r2SCAN+rVV10 predicts that Nb6MoOs (Pmmm, orthorhombic) has a mean density of states in a window of roughly ±0.2 eV centred on E_F of 0.631 states/eV per atom. MS1 gives Sb4SSe5 (C2/m, monoclinic) ((001) biaxial strain, ε_∥ = -3.6%, ε_⊥ = 0) a mean density of states in a window of roughly ±0.2 eV centred on E_F of 0.151 states/eV per atom. MS2 gives Ti5TaSb2 (P-4m2, tetragonal) (-1% uniaxial strain parallel to [001]) (remark: doubtful: the average over energy may be far from the value at the Fermi level itself, and can even change the other way) a mean density of states in a window of roughly ±0.2 eV centred on E_F of 1.515 states/eV per atom. DFT-PBEsol predicts that Ni7Ge (P-6m2, hexagonal) (+2.4% (0001) biaxial strain) has a mean density of states in a window of roughly ±0.2 eV centred on E_F of 1.592 states/eV per atom, a near-E_F spin polarization of -63.46 %, a maximum site-projected spin moment of 0.599 μ_B, a strain energy per atom of 14.01 meV/atom and an average in-plane normal stress (+ tensile, − compressive) of 8.183 GPa. DFT (r2SCAN) gives FeSi-type CrSi a mean density of states in a window of roughly ±0.2 eV centred on E_F of 0.969 states/eV per atom. DFT (r2SCAN) predicts that Pt3Ni3GeSi2 (I-4m2) has a mean density of states in a window of roughly ±0.2 eV centred on E_F of 0.316 states/eV per atom. DFT (LDA) predicts that InTa3Bi5 (P6/mmm, hexagonal) (-3% (10-10) biaxial strain) has a mean density of states in a window of roughly ±0.2 eV centred on E_F of 0.525 states/eV per atom. DFT-PBEsol gives In4NAs3 (P3m1) (+3% uniaxial strain along [0001]) a mean density of states in a window of roughly ±0.2 eV centred on E_F of 0.126 states/eV per atom, a strain energy per atom of 6.552 meV/atom and a uniaxial stress σ (positive in tension) of 2.831 GPa. TPSS gives PdTeI2 (P21/m, monoclinic) (remark: doubtful: this method may have relaxed the cell to another structure than the given one) a mean density of states in a window of roughly ±0.2 eV centred on E_F of 0.088 states/eV per atom. MS-B86bl gives Cd5Cu (Cmmm, orthorhombic) (at 2 GPa) a mean density of states in a window of roughly ±0.2 eV centred on E_F of 0.341 states/eV per atom. DFT (r2SCAN) gives Ta2Cr (I4/mmm) a mean density of states in a window of roughly ±0.2 eV centred on E_F of 1.118 states/eV per atom and a mean carrier speed at the Fermi energy of 3.808 10⁵ m/s. MS2 gives Ag3In (I4/mmm, tetragonal) (+0.8% uniaxial strain parallel to [001]) a mean density of states in a window of roughly ±0.2 eV centred on E_F of 0.296 states/eV per atom and a mean carrier speed at the Fermi energy of 12.58 10⁵ m/s. PBEsol+SOC predicts that Ag6Co (R-3, rhombohedral) has a mean density of states in a window of roughly ±0.2 eV centred on E_F of 0.671 states/eV per atom, a maximum site-projected spin moment of 1.780 μ_B and a largest magnitude of the atomic orbital moment μ_L of 0.179 μ_B. DFT (r2SCAN) predicts that V2PdLi (P4/mmm, tetragonal) has a mean density of states in a window of roughly ±0.2 eV centred on E_F of 0.894 states/eV per atom. OFR2 gives 4H-Ag (-2% uniaxial strain parallel to [11-20]) a mean density of states in a window of roughly ±0.2 eV centred on E_F of 0.269 states/eV per atom, a mean carrier speed at the Fermi energy of 13.85 10⁵ m/s, a strain energy per atom of 2.209 meV/atom and a uniaxial stress σ (positive in tension) of -2.611 GPa. GFN1-xTB (tight binding) predicts that NbPt2S4Se2 (C2/m, monoclinic) (at 6 GPa) has a mean density of states in a window of roughly ±0.2 eV centred on E_F of 0.739 states/eV per atom.